{"formula": "CrTe2 (chromium ditelluride)", "sg": "Pnnm", "case": "+0.5% biaxial strain in the (001) plane", "xc": "OFR2", "remark": "not the ground state", "DOS within ~0.2 eV of E_F [states/eV per atom]": 0.508, "maximum atom-resolved spin moment [μ_B]": 2.572}
{"formula": "Pb3SeTe2", "sg": "Cmmm", "case": "at 6 GPa", "xc": "GGA-PBEsol", "DOS within ~0.2 eV of E_F [states/eV per atom]": 0.544}
{"formula": "Hf4MoNb4", "sg": "I4/mmm", "xc": "r²SCAN", "DOS within ~0.2 eV of E_F [states/eV per atom]": 1.397}
{"formula": "GeIrPtSi", "sg": "Pm", "case": "+0.75% biaxial strain in the (010) plane", "xc": "rev-vdW-DF2", "DOS within ~0.2 eV of E_F [states/eV per atom]": 0.168, "ΔE vs. the undeformed cell [meV atom⁻¹]": 1.566, "average in-plane stress (σ_xx + σ_yy)/2 (tensile > 0) [GPa]": 2.117}
{"formula": "Cl6GaRu", "sg": "R-3", "xc": "GGA-PBEsol", "DOS within ~0.2 eV of E_F [states/eV per atom]": 0.553, "electron spin polarization in an energy window around E_F [%]": -57.80, "maximum atom-resolved spin moment [μ_B]": 0.617}
{"formula": "BiO6Ru2", "sg": "P-31m", "case": "+2% biaxial strain in the (0001) plane", "xc": "DFT-LDA", "remark": "doubtful: the average over energy may be far from the value at the Fermi level itself, and can even change the other way", "DOS within ~0.2 eV of E_F [states/eV per atom]": 0.765}
{"formula": "PtSi4Ti3", "sg": "Pm", "case": "+0.75% uniaxial strain along [001]", "xc": "DFT-LDA", "DOS within ~0.2 eV of E_F [states/eV per atom]": 0.624}
{"formula": "AuGa4Pd3Sr2", "sg": "P-4m2", "xc": "AM05", "DOS within ~0.2 eV of E_F [states/eV per atom]": 0.526}
{"formula": "Co7Pd", "sg": "P-6m2", "case": "+1% biaxial strain in the (10-10) plane", "xc": "TM", "DOS within ~0.2 eV of E_F [states/eV per atom]": 0.852, "electron spin polarization in an energy window around E_F [%]": -65.84, "maximum atom-resolved spin moment [μ_B]": 1.738}
{"formula": "Ge3Ir2Ni2Si", "sg": "Pm", "case": "+1.5% biaxial strain in the (010) plane", "xc": "DFT-LDA", "DOS within ~0.2 eV of E_F [states/eV per atom]": 0.334, "average in-plane stress (σ_xx + σ_yy)/2 (tensile > 0) [GPa]": 2.833}
{"formula": "Cu2NiSn", "sg": "P4/mmm", "xc": "rMS-RPBEl", "DOS within ~0.2 eV of E_F [states/eV per atom]": 0.435, "Fermi velocity averaged over the Fermi surface [10⁵ m/s]": 7.151}
{"formula": "Cs2I6LiV", "sg": "P-3m1", "case": "+1% uniaxial strain along [0001]", "xc": "r²SCAN", "DOS within ~0.2 eV of E_F [states/eV per atom]": 0.544, "electron spin polarization in an energy window around E_F [%]": 99.95, "maximum atom-resolved spin moment [μ_B]": 2.053, "ΔE vs. the undeformed cell [meV atom⁻¹]": 0.284, "σ (uniaxial, tension positive) [GPa]": 0.220}
{"formula": "TiNiCo2", "sg": "P4/mmm", "xc": "WC", "DOS within ~0.2 eV of E_F [states/eV per atom]": 1.009, "Fermi velocity averaged over the Fermi surface [10⁵ m/s]": 2.330, "electron spin polarization in an energy window around E_F [%]": -38.87, "maximum atom-resolved spin moment [μ_B]": 0.818}
{"formula": "TiO (titanium(II) oxide)", "sg": "P-62m", "xc": "AM05", "remark": "doubtful: the average over energy may be far from the value at the Fermi level itself, and can even change the other way", "DOS within ~0.2 eV of E_F [states/eV per atom]": 0.169}
{"formula": "LaPd", "sg": "Pnma", "xc": "GGA-PBEsol", "DOS within ~0.2 eV of E_F [states/eV per atom]": 0.719, "G_VRH [GPa]": 19.76, "VRH Young's modulus [GPa]": 54.62, "polycrystalline Poisson's ratio ν (Hill average)": 0.382, "longitudinal acoustic velocity (polycrystalline average) [km s⁻¹]": 3.524, "transverse sound velocity v_t of the polycrystalline aggregate [km s⁻¹]": 1.541}
{"formula": "In2Nb3Zn", "sg": "P4/mmm", "xc": "r²SCAN", "remark": "doubtful", "DOS within ~0.2 eV of E_F [states/eV per atom]": 0.345}
{"formula": "Co3NiPt2", "sg": "C2/m", "xc": "PBEsol+SOC", "DOS within ~0.2 eV of E_F [states/eV per atom]": 1.184, "maximum atom-resolved spin moment [μ_B]": 1.820, "maximum on-site orbital magnetic moment (absolute value) [μ_B]": 0.079}
{"formula": "AlCuIrNb", "sg": "P42/mmc", "xc": "HSE", "DOS within ~0.2 eV of E_F [states/eV per atom]": 0.284}
{"formula": "Co4Ir3", "sg": "R3m", "case": "-1% uniaxial strain along [1-100]", "xc": "r²SCAN", "DOS within ~0.2 eV of E_F [states/eV per atom]": 0.921, "electron spin polarization in an energy window around E_F [%]": -39.21, "maximum atom-resolved spin moment [μ_B]": 2.019}
{"formula": "Al2K2O2STe", "sg": "Pmm2", "xc": "GGA-PBEsol", "DOS within ~0.2 eV of E_F [states/eV per atom]": 0.171}
{"formula": "MnP-type nickel monosilicide", "sg": "Pnma", "case": "+3.6% shear strain between [001] and [100]", "xc": "OFR2", "DOS within ~0.2 eV of E_F [states/eV per atom]": 0.276, "ΔE vs. the undeformed cell [meV atom⁻¹]": 6.948, "τ [GPa]": 5.173}
{"formula": "Co5Fe", "sg": "Cmmm", "xc": "r2SCAN+rVV10", "DOS within ~0.2 eV of E_F [states/eV per atom]": 0.615, "electron spin polarization in an energy window around E_F [%]": -56.03, "maximum atom-resolved spin moment [μ_B]": 2.943}
{"formula": "Cu2Se3", "sg": "Immm", "xc": "GGA-PBEsol", "DOS within ~0.2 eV of E_F [states/eV per atom]": 0.330}
{"formula": "LaP2", "sg": "Fm-3m", "xc": "HSE", "DOS within ~0.2 eV of E_F [states/eV per atom]": 0.839, "Fermi velocity averaged over the Fermi surface [10⁵ m/s]": 6.610}
{"formula": "AlPt7", "sg": "Fm-3m", "xc": "HISS", "DOS within ~0.2 eV of E_F [states/eV per atom]": 0.994}
{"formula": "AlPbY4Zn4", "sg": "P4/m", "xc": "MVS", "DOS within ~0.2 eV of E_F [states/eV per atom]": 0.443}
{"formula": "Bi4Hf5", "sg": "I4/m", "case": "+1.6% biaxial strain in the (001) plane, other dimensions held", "xc": "HSE", "DOS within ~0.2 eV of E_F [states/eV per atom]": 0.672, "ΔE vs. the undeformed cell [meV atom⁻¹]": 5.659, "average in-plane stress (σ_xx + σ_yy)/2 (tensile > 0) [GPa]": 2.135}
{"formula": "Ag3Co2Cu3", "sg": "Amm2", "case": "+3% shear strain between [010] and [001]", "xc": "HSE", "DOS within ~0.2 eV of E_F [states/eV per atom]": 0.201, "electron spin polarization in an energy window around E_F [%]": 4.44, "maximum atom-resolved spin moment [μ_B]": 2.243}
{"formula": "IrSn2", "sg": "Fm-3m", "case": "+1.5% biaxial strain in the (110) plane, other dimensions held", "xc": "GGA-PBEsol", "DOS within ~0.2 eV of E_F [states/eV per atom]": 0.456, "Fermi velocity averaged over the Fermi surface [10⁵ m/s]": 7.279, "ΔE vs. the undeformed cell [meV atom⁻¹]": 7.081, "average in-plane stress (σ_xx + σ_yy)/2 (tensile > 0) [GPa]": 3.902}
{"formula": "CGe4Si", "sg": "P3m1", "case": "-3% biaxial strain in the (0001) plane, other dimensions held", "xc": "SG4", "DOS within ~0.2 eV of E_F [states/eV per atom]": 0.250, "ΔE vs. the undeformed cell [meV atom⁻¹]": 19.96, "average in-plane stress (σ_xx + σ_yy)/2 (tensile > 0) [GPa]": -5.655}
{"formula": "Al3Pd2Y", "sg": "P6/mmm", "xc": "WC", "DOS within ~0.2 eV of E_F [states/eV per atom]": 0.422}
{"formula": "BaPd3Ni2", "sg": "P6/mmm", "xc": "HSE", "DOS within ~0.2 eV of E_F [states/eV per atom]": 0.603}